r²SCAN+rVV10 run on B2H6 adsorbed on amorphous Si3N4 with 4.3 NH2 and 4.3 NH per nm², coverage 0.86 per nm², intact (remark: not checked against measurements; one small patch, and a learned potential made the glass; the surface is metastable, as it has a lower form; at best metastable, as a reacted form is lower in r2SCAN+rVV10) finished: adsorption energy (negative if bound) = -0.39 eV